{"compound": "(001) face of silicon (2×1 structure, rest of the surface covered with H)", "system": "band of the symmetric Ge-H stretch of GeH3 bonded to Ge (one mode per cell) at the reacting site before the step GeH3* → GeH* + H2(g) (at the two atoms of one dimer (Ge-GeH3 and Ge-H)), 2.4 nm² per periodic cell", "method": "r2SCAN+rVV10", "vibrational frequency in the harmonic approximation [cm-1]": 2125, "anharmonic wavenumber ν̃_anh (Morse approximation) [cm-1]": 2048, "harmonic band position after H → D exchange [cm-1]": 1506}
{"compound": "α-cristobalite SiO2(101) with 4.9 single silanols per nm²", "system": "band of the Si-O stretch of O bonded to Mo and Si (mixed with the Mo-O stretch of O bonded to Mo and Si; motion of the slab's own bonds; one mode per cell) at the reacting site after the step O-H* + MoOCl4 → O-MoOCl3* + HCl, 1.6 nm² cell", "method": "rev-vdW-DF2", "remark": "such values missed their lab check in r2SCAN+rVV10; the product may have lower forms", "vibrational frequency in the harmonic approximation [cm-1]": 935}